- La3AsO4(AsO4)(N3) (space group #1): r2SCAN+rVV10 static dielectric constant ε0 18.1
- ordered CsBr1.5Cl1.5 (space group #26): r2SCAN+rVV10 net magnetic moment μ 0.00 Bohr magnetons per atom